DFT results

Ni4Co5Rh [P3m1, trigonal] was studied in SevenNet-0 (machine-learned potential), where its incompressibility equals 212 GPa. Within PET-OMat-S (machine-learned potential), ScInSe2 [P4/mmm, tetragonal] is found to have an incompressibility of 57 GPa. Nb2ScLaSi2 [Ima2, orthorhombic] was studied in SevenNet-0 (machine-learned potential) (remark: doubtful: it relaxed to a cell whose proportions differ from the given one's by over 8%), where its incompressibility equals 93 GPa. Within PET-OMAD-S (machine-learned potential), AlZnCu4 [C2/m, monoclinic] is found to have an incompressibility of 131 GPa. Cd4CuAg [C2/m, monoclinic] was studied in PET-OMat-S (machine-learned potential), where its incompressibility equals 65 GPa. Ga2NiMn [P4/mmm, tetragonal] was studied in MACE-MPA-0 (machine-learned potential) (remark: doubtful: it relaxed to a cell whose proportions differ from the given one's by over 8%), where its incompressibility equals 120 GPa. Sn8PdNi [C222, orthorhombic] was studied in PET-OMat-S (machine-learned potential), where its incompressibility equals 49 GPa. ordered Y2Se0.5Te2.5 [C2/m, monoclinic] was studied in PBEsol, where its incompressibility equals 33 GPa. Y3Rh2CuIn3 [P-62m] was studied in PET-OMAD-S (machine-learned potential), where its incompressibility equals 93 GPa. Within HSE06, VScSb [I4/mmm, tetragonal] is found to have an incompressibility of 114 GPa. Within SevenNet-l3i5 (machine-learned potential), Sc6O [P-31m, trigonal] is found to have an incompressibility of 137 GPa. monoclinic Nb6C5 [C2/m, monoclinic] was studied in SevenNet-l3i5 (machine-learned potential), where its incompressibility equals 233 GPa. TaCaNO2 [P4mm, tetragonal] was studied in PBEsol, where its incompressibility equals 124 GPa. Within PET-OMAD-S (machine-learned potential), SnY2Te4 [P-1, triclinic] (ordered, space group P-1) is found to have an incompressibility of 33 GPa. LiAl2NbO6 [R3] was studied in PBEsol, where its incompressibility equals 167 GPa. Zn3HgBeSe5 [Imm2, orthorhombic] was studied in PET-OMAD-S (machine-learned potential), where its incompressibility equals 62 GPa. cubic Laves phase Co2Nb was studied in HSE06, where its incompressibility equals 254 GPa. Within SG4, CdLi2SiSe2Te2 [Fmm2, orthorhombic] is found to have an incompressibility of 32 GPa. Ga8CuMnRh6 [I4/mmm, tetragonal] was studied in MACE-MPA-0 (machine-learned potential), where its incompressibility equals 145 GPa. Within PBEsol, Zn7Ir [Fm-3m, cubic] is found to have an incompressibility of 134 GPa. Within r²SCAN, RhTa3 [Cmcm, orthorhombic] is found to have an incompressibility of 227 GPa. Within SevenNet-0 (machine-learned potential), UCsF6 [R-3, rhombohedral] is found to have an incompressibility of 17 GPa. B2PSb [R3m] was studied in PET-OMAD-S (machine-learned potential), where its incompressibility equals 128 GPa. MgPbIn2Cl6 [R-3, rhombohedral] was studied in MACE-MPA-0 (machine-learned potential), where its incompressibility equals 22 GPa.